[HISS] HfN4Ti2Zr (space group P3m1, trigonal), on the lattice of HfTi2MoN4: computed band gap = 0.0 eV
[DFT (r2SCAN)] CuGaRhTi (space group F-43m, cubic), +1.2% biaxial strain in the (111) plane: lowest optical phonon at the zone centre (negative if imaginary) = 103.3 cm⁻¹
[DFT (r2SCAN)] Ba3O4Sr (space group Pm-3m, cubic): mean electronic relative permittivity = 3.800, long-wavelength refractive index (mean over directions) = 1.949, birefringence (extraordinary less ordinary index) = 0.000
[DFT-PBEsol] GaNbO6Pb2 (space group P4/mmm, tetragonal): elastic Debye temperature = 459.5 K
[DD-r2SCANH] GeO4Ti (space group Cmmm, orthorhombic): computed band gap = 3.2 eV
[DFT (r2SCAN)] AsFrNa2O4 (space group I-42m, tetragonal) (remark: without LO-TO splitting): highest zone-center phonon = 788 cm⁻¹
[r2SCAN+D4] Ba3Na3P2Sb (space group P-62m, hexagonal): volume = 30 Å³ per atom
[N12] Cd2MgSe4Zn (space group Cm, monoclinic): volume = 26 Å³ per atom
[hybrid DFT (HSE06)] LaScPt2Zn (space group I-4m2), +3% biaxial strain in the (001) plane: density of states within about 0.2 eV of the Fermi level = 0.561 states/eV per atom, energy relative to the unstrained cell = 14.49 meV/atom, mean in-plane stress, positive in tension = 3.420 GPa
[vdW-DF] SrPbFeTaO6 (space group F-43m) (remark: not the ground state): magnetic moment = 0.5 μB per atom
[MS-PBEl] AgLi7O4 (space group P-43m, cubic) (remark: doubtful: the cell and its end members may not have kept one structure): energy of mixing from Li2O and Ag2O in the Fm-3m structure = 82.66 meV/atom
[r2SCAN+SOC] Br4InK3 (space group I4/mmm, tetragonal), +3.6% biaxial strain in the (001) plane, other dimensions held: energy relative to the unstrained cell = 11.18 meV/atom, mean in-plane stress, positive in tension = 1.228 GPa
[DFT-PBEsol] Hg3SSe2 (space group P3m1), -1.6% uniaxial strain along [11-20]: energy relative to the unstrained cell = 0.808 meV/atom, uniaxial stress, positive in tension = -0.613 GPa
[SevenNet-l3i5 (machine-learned potential)] GeSiTi2 (space group Cmmm, orthorhombic) (remark: doubtful: it relaxed to a cell whose proportions differ from the given one's by over 8%): volume = 15 Å³ per atom
[DFT (r2SCAN)] CaGeHfO5 (space group C2/c, monoclinic), +1% biaxial strain in the (001) plane: energy relative to the unstrained cell = 1.770 meV/atom, mean in-plane stress, positive in tension = 2.111 GPa
[WC] AlO3Sc (space group Pm-3m, cubic): computed smallest direct gap = 2.280 eV